Calculated properties

Formula, Symmetry, Case, Method, Result
Sc4Ir2Au, R-3m, "Cd substituting for Au, 1 in 4", HSE06, density of states within about 0.4 eV of the Fermi energy 0.456 states/eV per atom
RuZnSn₄, I4/mcm, "neutral Ru antisite on the Zn site, 24-atom supercell", PBEsol, density of states within about 0.4 eV of the Fermi energy 0.352 states/eV per atom
MgZr2Pd9, P4/mmm, -, HSE06, density of states within about 0.4 eV of the Fermi energy 0.273 states/eV per atom
PdAu₂Cu₂Zn₂, C2/m, -, HSE12s, density of states within about 0.4 eV of the Fermi energy 0.241 states/eV per atom
TiTaNb₂Co₈, P-4m2, "neutral Ta antisite on the Nb site, 24-atom supercell", r²SCAN+rVV10, density of states within about 0.4 eV of the Fermi energy 1.087 states/eV per atom; degree of spin polarisation around EF 1.19 %; cell spin magnetic moment 23.45 Bohr magnetons; maximum spin magnetic moment on a single atom 1.572 Bohr magnetons
MoIrO₆, P4/mnc, "Pt substitutional on Ir, 1 of 4 replaced", LDA, density of states within about 0.4 eV of the Fermi energy 0.410 states/eV per atom
Ag₂NiO₂, R-3m, "N substitutional on O, doped with 12.5% nitrogen", WC, density of states within about 0.4 eV of the Fermi energy 0.399 states/eV per atom; degree of spin polarisation around EF 17.71 %; maximum spin magnetic moment on a single atom 0.640 Bohr magnetons
NiAl₂B₂, P4/mbm, -, vdW-DF-cx, density of states within about 0.4 eV of the Fermi energy 0.293 states/eV per atom
PdNiGe, P4/nmm, "Ag substitutional on Ge, 1 of 8 replaced", r2SCAN, density of states within about 0.4 eV of the Fermi energy 0.333 states/eV per atom
Ti₃AuC, Cmcm, -, HSE06, density of states within about 0.4 eV of the Fermi energy 0.479 states/eV per atom
TaCoAl₅, P4/mmm, "neutral Ta antisite on the Al site (12-fold site), 28-atom supercell", r²SCAN+rVV10, density of states within about 0.4 eV of the Fermi energy 0.430 states/eV per atom
Ti6PtNiSi8, Pm, "neutral Ti vacancy (site 3 of 6), 32-atom cell", PBEsol, density of states within about 0.4 eV of the Fermi energy 0.615 states/eV per atom
TaRu₂Fe, Fm-3m, -, WC, density of states within about 0.4 eV of the Fermi energy 0.764 states/eV per atom; degree of spin polarisation around EF -24.43 %; maximum spin magnetic moment on a single atom 3.200 Bohr magnetons
La₈Ru₃Pt₂, P-1, "neutral Ru vacancy (7-fold site), 26-atom supercell", r²SCAN+SOC, density of states within about 0.4 eV of the Fermi energy 0.769 states/eV per atom
TiNbW₄N₆, Pmm2, "S substitutional on N (site 1 of 4), 1 of 12 replaced", r2SCAN, density of states within about 0.4 eV of the Fermi energy 0.422 states/eV per atom
fluorite PaO₂, -, "Gd substitutional on Pa, 1 of 8 replaced", PBEsol+SOC, density of states within about 0.4 eV of the Fermi energy 0.820 states/eV per atom; cell spin magnetic moment 5.95 Bohr magnetons; maximum spin magnetic moment on a single atom 6.639 Bohr magnetons; largest orbital moment magnitude on any atom 0.146 Bohr magnetons